Computed values

formula; space group; case; method; remark; result
the gas-phase reaction Si(NHiPr)(NMe2)3 → SiH(NMe2)3 + HN=CMe2; -; -; ωB97M(2)//PBE0-D3(BJ); not checked against measurements; one-step enthalpy of the transition state relative to the reactants at 298 K 305.9 kJ mol⁻¹
CuAu-I ordered In0.5Ga0.5As; P-4m2, tetragonal; V_In-H_i pair, atomically ordered alloy, global-minimum geometry for each charge state q; HSE06 hybrid DFT; not checked against measurements; "relaxation volume for q = -1, EF at the VBM -18.3 Å^3; relaxation volume in charge state -1 with the Fermi level at the conduction band minimum -34.9 Å^3; dΔE_f/dε for (001) in-plane biaxial strain (positive in tension), q = -1, εF = 0 at the VBM 184 meV/%; strain coefficient of the formation energy (tension positive) for uniaxial loading along [100] of the tetragonal cell with free lateral relaxation, most negative or least positive over orientations, charge -1, Fermi level at EV 58 meV/%; maximum strain derivative of the defect formation energy over orientations, uniaxial tension along [100] of the tetragonal cell, charge state -1, Fermi level at the VBM 122 meV/%"